## Nb3Rh2As2 [Pmc21]
r²SCAN+rVV10 results
volume: 16 A^3/atom

## ordered HfNbMn3Ga0.5Al0.5 [P3m1, trigonal], double counting: fixed, bands: r2scan, kelvin: 600
r²SCAN+DMFT at 600 K with a fixed double counting, paramagnetic results
band gap of the paramagnetic state from DMFT: 0.0 eV

## Nb3As4 [C2/m, monoclinic]
r²SCAN+rVV10 results
volume: 18 A^3/atom

## NbW3O8 [Fmmm, orthorhombic]
r²SCAN+U results
maximum local moment m_max: 1.32 μB
spontaneous magnetization: 0.00 T
energy change from FM to the most stable non-FM ordering: -18 meV per magnetic atom

## InGaSe [C2/m, monoclinic]
r²SCAN+rVV10 results
ρ: 5.54 g/cc
energy above the convex hull of competing phases: 121 meV atom⁻¹
crystal binding energy relative to isolated atoms: 3.12 eV atom⁻¹
electronic density of states at the Fermi level N(E_F): 0.02 per eV per atom

## RaMn2N2 [P-3m1, trigonal]
r²SCAN results
volume: 16 A^3/atom

## Hg2ZnSe2I2 [C2, monoclinic]
HSE06 results
calculated smallest direct band-gap energy E_g,dir: 2.08 eV
calculated E_g (with SOC): 1.95 eV

## (11-23)-oriented AgNiO3 surface [R-3, rhombohedral]
r²SCAN results
work function: 6.1 eV

## ErY3Cu4Ge4 [P3m1, trigonal], NSP calculation
r²SCAN+rVV10 results
shear elastic modulus: 53.5 GPa
Young's modulus: 134 GPa

## Al2SnO5 [P-1, triclinic]
r²SCAN+rVV10 results
formation enthalpy: -2.7 eV atom⁻¹

## La5Ta2O12 [C2/m, monoclinic]
r²SCAN results
volume: 16 A^3/atom

## Mg4Te3S [Amm2]
HSE06 results
calculated energy gap: 2.5 eV

## ZnInHfN3 [Cmc21]
r²SCAN results
net magnetic moment μ: 0.0 Bohr magnetons per atom

## BaZnSb2Te5 [Cmcm, orthorhombic]
HSEsol results
calculated energy gap: 0.9 eV

## ZnNi2ZrO5 [C2, monoclinic]
r²SCAN+U results
remark: the magnetic order is undecided
net magnetic moment μ: 0.0 Bohr magnetons per atom

## ZnWN2 [R3m, rhombohedral]
r²SCAN results
B_0: 273 GPa

## Zr2PON [P3m1, trigonal]
r²SCAN+rVV10 results
formation enthalpy: -2.3 eV atom⁻¹

## Ba3Mo2O9 [R-3c, rhombohedral]
HSE06 results
calculated smallest direct band-gap energy E_g,dir: 4.27 eV

## ZrSiSe4 [P2_1/c, monoclinic]
r²SCAN+rVV10 results
net magnetic moment μ: 0.0 Bohr magnetons per atom

## Sc3ZrN [P-3m1, trigonal]
r²SCAN results
formation enthalpy: -0.9 eV atom⁻¹

## ZrReB4 [Cmmm]
r²SCAN results
ρ: 9.13 g/cc
energy above the convex hull of competing phases: 162 meV atom⁻¹
crystal binding energy relative to isolated atoms: 6.89 eV atom⁻¹
electronic density of states at the Fermi level N(E_F): 0.23 per eV per atom

## ZrNb3Fe8 [P3m1]
r²SCAN results
volume: 14 A^3/atom

## Hf3O5 [P-1, triclinic]
r²SCAN results
ρ: 10.46 g/cc
energy above the convex hull of competing phases: 69 meV atom⁻¹
electronic density of states at the Fermi level N(E_F): 0.00 per eV per atom

## Li2Cu2O3 [Immm]
r²SCAN results
formation enthalpy: -1.3 eV atom⁻¹

## YScS3 [Pnma]
r²SCAN results
net magnetic moment μ: 0.0 Bohr magnetons per atom

## TiIrF5 [R-3, rhombohedral], NSP calculation
r²SCAN+U results
volume: 15 A^3/atom

## CoTeO4 [I41md]
r²SCAN+U results
formation enthalpy: -1.2 eV atom⁻¹

## (10-10)-oriented LiBeBi surface [P6_3mc, hexagonal]
r²SCAN+rVV10 results
E_surf: 0.7 J m⁻²

## Mg3Ta2N4 [P2_1/m, monoclinic]
r²SCAN results
formation enthalpy: -1.2 eV atom⁻¹

## Co2GeAs [P-6m2, hexagonal]
r²SCAN results
electronic density of states at the Fermi level N(E_F): 0.559 per eV per atom

## MgNiH3 [Pm-3m, cubic]
r²SCAN results
net magnetic moment μ: 0.0 Bohr magnetons per atom

## Cs5Ca10Br2Cl2F21 [C2, monoclinic]
r²SCAN results
volume: 19 A^3/atom